- MgIrZn [I4mm, No. 107]: PBEsol electron-phonon resistivity at 300 K 11.7 μΩ cm
- Hf4RhPd [P4/mmm, No. 123]: PBEsol electron-phonon resistivity at 300 K 26.0 μΩ cm